First-principles data

rhombohedral TaNb$_2$C$_2$ in R$\bar{3}$m by r2SCAN (remark: with spin-orbit coupling) -> formation energy with respect to competing phases 37 meV/atom
trigonal Sn$_2$Sb$_2$Te$_5$ in P$\bar{3}$m1 by r2SCAN -> formation energy with respect to competing phases 2 meV/atom, cohesive energy 2.74 eV per atom